Simulation summary

## hydroxylated α-cristobalite SiO$_{2}$(101) (single silanols, 4.9 OH/nm²), surface O atom (bonded to Si, and to Hf of the adsorbate; 0.4 Å below the adsorbate-free surface's top heavy atom) beside the adsorbed product of the step Hf-O-H* + GaMe3 → Hf-O-GaMe2* + CH4 (earlier: HfCl4 binds at O-H and loses Cl as HCl, then H2O replaces the grafted group's Cl with OH, releasing HCl (three times)), adsorbate coverage of 0.61 per nm²
HSE06 ΔSCF on r²SCAN+rVV10 geometries results
remark: its lab check passed, but had no case like this; the product may have lower forms
E$_{B}$(O 1s) (adsorbate-free surface E$_{vac}$ = 0, calibrated to one experimental line): 537.17 eV
binding energy offset of the oxygen 1s photoemission peak from the substrate's own peak: -0.78 eV